Simulation summary

1. GeBi2Te4 (R-3m), +1.5% uniaxial strain along [1-100]: rVV10 elastic strain energy 1.181 meV/atom, uniaxial normal stress (compression negative) 0.753 GPa
2. K2 S1 Sb1 Sc1 Te3 (#6), +2.4% uniaxial strain along [001], other dimensions held: r2SCAN meta-GGA elastic strain energy 2.764 meV/atom, uniaxial normal stress (compression negative) 1.125 GPa